Calculated properties

formula; symmetry; method; theoretical band gap [eV]
SSe₂Sr₃; P-6m2, no. 187; DFT (PBE); 2.2